Calculated properties

At the hybrid DFT (HSE06) level, Al₂AsSb in R3m, #160 (+0.5% [11-20] uniaxial strain) shows a calculated band gap of 1.11 eV. At the hybrid DFT (HSE06) level, Cu₃Zr₂Si in R-3m, #166 (keeping the Zr₂Rh₃Si lattice) shows an electronic density of states near the Fermi level (within about 0.2 eV) of 0.384 states/eV per atom, a spin polarisation near the Fermi level of -10.06 % and a maximum local spin moment of 0.791 μB. At the PET-MAD-S 1.6 (machine-learned potential) level, In₂LaNaCl₆ in R3, #146 shows a lowest zone-center optical phonon frequency (negative if imaginary) of 31.50 cm-1. At the r²SCAN+D3(BJ) level, Al2Te2ClBr in Cm shows an average electron effective mass of 0.35 m₀. According to DFT (r2SCAN), Ga₃NAs₂ in P3m1, #156 (+1.2% (10-10) biaxial strain) has a calculated band gap of 0.00 eV. At the DFT (r2SCAN) level, KCuCl2 in R-3m (+2% biaxial strain in the (0001) plane) shows a static dielectric constant of 3.3. According to HSEsol, Cu₂Mo in I4/mmm, #139 has a calculated band gap of 0.00 eV. According to DFT (r2SCAN), PbSi3Ge4 in P3m1 (remark: metallic, and in good metals electrons carry most of the heat; the lattice part leaves out scattering by electrons, so may be too high) has a lowest zone-center optical phonon frequency (negative if imaginary) of 36.78 cm-1, a lattice thermal conductivity at room temperature, averaged over x, y and z of 12.90 W/m·K, an in-plane (⊥ c) lattice thermal conductivity at room temperature of 17.07 W/m·K and a mean κ_lat of the monoisotopic crystal at room temperature of 14.29 W/m·K. According to G0W0+BSE, ZnMgO₂ in R3m, #160 (+1.2% (10-10) biaxial strain) has a 589 nm refractive index with excitonic contributions included of 1.960. According to DFT (r2SCAN), Ti2S in P63/mmc has an E_form of -1.11 eV/atom. According to DFT (r2SCAN), Ta3CuAl2 in P2/m has an electronic density of states near the Fermi level (within about 0.2 eV) of 0.495 states/eV per atom, a Drude ħω_p (rms average over x, y and z) of 4.646 eV and a direction-averaged ρλ of 12.66 10⁻¹⁶ Ω m². At the DFT (r2SCAN) level, B₅N₄As in I-4, #82 (remark: without LO-TO splitting) shows a highest optical phonon frequency at Γ of 1034 cm-1. At the DFT (r2SCAN) level, AlTlPAs in R3m, #160 shows a lowest zone-center optical phonon frequency (negative if imaginary) of 51.78 cm-1, a lattice thermal conductivity at room temperature, averaged over x, y and z of 18.49 W/m·K, an in-plane (⊥ c) lattice thermal conductivity at room temperature of 20.93 W/m·K, a lattice thermal conductivity κL along c at room temperature of 13.60 W/m·K and a mean κ_lat of the monoisotopic crystal at room temperature of 18.57 W/m·K. At the DFT (r2SCAN) level, Y₂La₄O₉ in P-3m1, #164 shows a calculated band gap of 4.34 eV. According to DFT (r2SCAN), LiNa₃B₂F₁₀ in C2/m, #12 has a cell volume per atom of 12.4 Å3/atom. According to DFT (PBEsol), CaLi₄As₂ in R-3m, #166 has a lowest zone-center optical phonon frequency (negative if imaginary) of 93.47 cm-1, a mean clamped-ion dielectric constant of 8.713, a lattice thermal conductivity at room temperature, averaged over x, y and z of 2.700 W/m·K, an in-plane (⊥ c) lattice thermal conductivity at room temperature of 2.993 W/m·K, a lattice thermal conductivity κL along c at room temperature of 2.115 W/m·K and a mean κ_lat of the monoisotopic crystal at room temperature of 2.716 W/m·K.